Calculated properties

Tl3CdICl4 (space group C2/m) / r2SCAN+rVV10 / volume per atom: 31.2 Å^3/atom
CaGd2Ir2 (space group Pmmn) / a learned potential, on a structure that the potential relaxed and DFT didn't / volume of the MLFF-optimized structure without DFT optimization: 25.47 Å^3/atom / MLIP formation energy (MLIP-relaxed structure, no DFT relaxation): -0.525 eV/atom / ΔE_MLIP vs. competing phases (MLIP-relaxed, not DFT-relaxed): 89 meV per atom
InGa4Sb5 (space group I-4) / HSE06 / E_f: -0.24 eV/atom
YNb3O6 (space group P6322) / r²SCAN / E_f: -2.97 eV/atom
NaLi5MgTe4 (space group Pmmn) / HSE06 / calculated band gap: 3.37 eV
InGaO3 (space group Pna21) / the study of doping limits (r2SCAN, against HSE06's band edges) / n-type doping limit below the conduction band minimum: -1.24 eV / p-type doping limit above the VBM: 1.57 eV
ilmenite-type NiMnO3 (space group R-3) / r2SCAN+U / volume per atom: 9.5 Å^3/atom
Ni2H (space group Pbcn), (100) surface, slab: large / RPBE / adsorption energy of atomic hydrogen at the GGA-RPBE level: -0.57 eV
Ga16Al15Ge2As31 (space group R3m) / r2SCANh / calculated band gap: 0.88 eV
Sc3Sb2Se (103) (space group Immm) / r²SCAN / vacuum work function: 3.65 eV
PdPtSe2 (space group P21/c), neutral Se-site vacancy (V_{Se}), Se-rich / r²SCAN / defect formation enthalpy ΔH_f: 3.28 eV
GeSiS3 (space group Pc) / G0W0 from r2SCAN / calculated E_g^G₀W₀: 2.95 eV
Ta2Ru8Al7Si (space group Amm2) / r²SCAN / E_f: -0.79 eV/atom
ZnIn2GeP4 (110) (space group I-42m) / r2SCAN+rVV10 / surface formation energy: 0.91 J/m2
Sc8Zr7N6 (space group R-3m) / r²SCAN / resistivity–MFP product: 26.9 10⁻¹⁶ Ω m² / resistivity–mean free path product along the most favorable axis: 18.7 10⁻¹⁶ Ω m² / resistivity–mean free path product along the least favorable axis: 220.0 10⁻¹⁶ Ω m² / current spin polarization (I_maj − I_min)/(I_maj + I_min): 0.00 %
CsK2Pd4Sn2 (space group Fmm2) / PBEsol / total magnetic moment per atom: 0.00 μB per atom
Sm4(HO2)(SeO3)4(OH)3·4H2O (space group P1) / r2SCAN+rVV10 / shear modulus: 25 GPa / elastic modulus (E): 64 GPa
Zn8Ta7O24(NSO3) (space group Pm) / r2SCANh / calculated band gap: 4.29 eV
Li7BiSe2 (space group C2/m) / r²SCAN / ρ: 3.73 g cm⁻³ / ΔE vs. competing phases: 45 meV per atom / cohesive energy: 2.90 eV/atom
NiPt3 (space group R-3m) / r²SCAN / total magnetic moment per atom: 0.00 μB per atom
Ag2Ga (space group P-62m) / r²SCAN / shear modulus: 29 GPa / elastic modulus (E): 80 GPa
CsTi2As2O (001) (space group Pmmn) / RPBE (remark: relaxed again to a volume 10% larger than its try's) / *CO adsorption energy ΔE from RPBE: -0.50 eV
La2ThTe5 (011) (space group Pnma) / r²SCAN (remark: on (011), N next to La, H to La and Te) / kinetic barrier to dissociative adsorption of NH3 gas with the r2SCAN meta-GGA: 0.42 eV / DFT-r2SCAN reaction barrier for NH3 dissociation from the adsorbed molecular precursor: 1.60 eV / r²SCAN transition state energy for dissociative chemisorption of NH3: 0.42 eV
Cr2GeSb4O13 (space group P-1) / r2SCAN+U / volume per atom: 11.8 Å^3/atom